* Co(0001) (clean surface), ordered monolayer of the alkyne C12H5F17 (R-C≡CH → RCC* + ½ H2, R = 1H,1H,2H,2H-perfluorodecyl), 3.81 molecules per nm², 2 per cell: BEEF-vdW on rev-vdW-DF2 geometries (remark: not checked against measurements; uncertain by about 0.2 μB) change in the ferromagnetic slab's spin moment on coating -1.2 μB per molecule